DFT results

- N2H4 on a-Si3N4 with 4.3 NH2 and 4.3 NH per nm², coverage 0.86 per nm², intact: r2SCAN+rVV10 (remark: one small patch, and a learned potential made the glass; the surface is metastable, as it has a lower form) net atoms-in-molecules (Bader) charge on the adsorbate -0.02 e, VL shift upon adsorption -0.22 eV
- stepped Cl-covered Si(001)-(2×1) with SB steps of the rebonded type, reaction SiH3(g) + Cl* → SiH3Cl(g) (abstraction by a radical) at a surface Si atom that is rebonded to a step, 4.73 nm² cell: HSE06-D3(BJ)//r2SCAN+rVV10 with a CCSD(T) cluster correction (remark: not checked against measurements) reaction energy ΔE, separated reactants → separated products -0.55 eV, energy of reaction from isolated reactants to adsorbed products, before any product desorbs -0.96 eV, energy cost of desorbing the gaseous product from the surface 0.41 eV
- bare W(110) surface, tricarbonyl(trimethylenemethane)ruthenium adsorbed on a full inhibitor layer of pyridine (bound by pyridine → C5H4N* + ½ H2; 4.7 per nm²), 1.48 nm² cell: transition-state theory on optB88-vdW//r2SCAN+rVV10 (remark: not checked against measurements; with estimated vibrations) decadic logarithm of the molecular desorption rate constant in s⁻¹ at 150 °C 11.8, decadic logarithm of the molecular desorption rate constant in s⁻¹ at 250 °C 12.9
- hafnium dodecaboride (space group #225), r2SCAN structure: PBEsol G/A (ballistic) across (001) 0.508 ×10¹⁵ S/m², G/A (ballistic) across (110) 0.584 ×10¹⁵ S/m², G/A (ballistic) across (111) 0.607 ×10¹⁵ S/m²
- H interstitial in 4:1:1 (In:Ga:Zn) amorphous In-Ga-Zn oxide, charge -1, with H bonded to In at 1.86 Å, In at 2.16 Å, In at 2.45 Å, and 2.40 Å from the nearest O: r2SCAN (remark: a learned potential made the glass; this method's wavenumbers just missed their lab check) top harmonic frequency among the H vibrations 1273 cm⁻¹, Bader charge on H -0.45 e
- gas-phase dissociative electron attachment e⁻ + SnEt2Cl → SnEt2⁻ + Cl: B2GP-PLYP-D3(BJ)//ωB97X-D3(BJ) (remark: not checked against measurements) E_th (thermochemical, 0 K) 2.24 eV
- fluorinated wurtzite ZnO(0001), with 5.6 bridging F per nm², after replacing 3.7 O per nm² by 2 F each, 1.08 nm² cell: HSE06//r2SCAN+rVV10 (remark: the polar slab has an unscreened field) modification-induced vacuum level shift, measured against the potential deep inside the slab 0.75 eV
- AlNi2Ta (space group #225): TASK (remark: not checked against measurements; the lattice has imaginary phonons at 295 K in one or more functionals) G/A (ballistic) across (001) 0.588 ×10¹⁵ S/m², G/A (ballistic) across (110) 0.625 ×10¹⁵ S/m², G/A (ballistic) across (111) 0.659 ×10¹⁵ S/m², mean ballistic G/A, averaged over all planes 0.629 ×10¹⁵ S/m²
- a-InGaZnO (In:Ga:Zn = 1:1:2), Zn atom (bonded to 3 O; 3.44 Å from the defect) at an O vacancy holding two H (charge 0; as two H on metals; the missing O was bonded to 1 In, 1 Ga and 2 Zn; nearest metals In at 1.9 Å, Zn at 2.4 Å, Zn at 2.4 Å, Ga at 2.7 Å and Zn at 3.4 Å): HSE06 on r2SCAN geometries (remark: such values missed their lab check; a learned potential made the glass; includes a lasting rearrangement of the glass) ⁶⁷Zn quadrupolar coupling constant C_Q 51.6 MHz
- incorporated water (one molecule, as H2O or two hydroxyls) in amorphous In-Ga-Zn-O with [In]:[Ga]:[Zn] = 2:1:1: DD-PBE0 (remark: a learned potential made the glass; not checked against measurements, and a related check on crystals missed) standard deviation over sites beside voids of the energy as two hydroxyls less that as the whole molecule 0.31 eV
- TiN (space group Fm-3m), Fe migration by the vacancy mechanism, on N's site, paired with a vacancy of N: r2SCAN Bader charge of Fe in the lowest-energy configuration -1.46 e, μ(Fe) in the lowest-energy state 0.0 Bohr magnetons, ground-state relaxation volume 8.4 Å^3, d_min(Fe-Ti) in the lowest-energy configuration 2.17 Å
- gold (space group #225), Sn replacing Au at the peak of the γ-surface path for a 1/6[11-2] displacement on (111): RPBE on r2SCAN geometries (remark: not checked against measurements) segregation energy at the site closest to the fault plane (negative = bound) -0.077 eV